Calculated properties

- clean Mo(110) surface, tricarbonyl(cycloheptatriene)molybdenum adsorbed on a full inhibitor layer of butanal (bound by butanal → C4H7O* + ½ H2; 5.9 per nm²), less one molecule per cell,, 1.54 nm² periodic slab, gas held at 10 Pa: transition-state theory on rev-vdW-DF2//r2SCAN+rVV10 (remark: not checked against measurements; with estimated vibrations) log10 of the equilibrium fractional coverage of the molecular (non-dissociated) precursor state at 250 °C, ignoring its reactions -9.7
- CsCl-type ScPd, DFT-r2SCAN optimised crystal structure: PBEsol + Boltzmann transport with a constant mean free path (remark: not checked against measurements) transverse ordinary magnetoresistance Δρ/ρ_0 (three-axis mean, B × mean free path = 100 T·nm) 0.51 %, transverse ordinary magnetoresistance Δρ/ρ_0 (three-axis mean, B × mean free path = 1000 T·nm) 14 %, orbital LMR at B × MFP = 100 T nm (mean of three axes) 0.37 %, orbital LMR at B × MFP = 1000 T nm (mean of three axes) 9.0 %